Simulation summary

formula, symmetry, functional, result
CaBiO₂Br, I4mm, HSE06, calculated least direct gap 3.48 eV
TlFe₂S₃, Cmcm, PBE, formation energy -0.5 eV per atom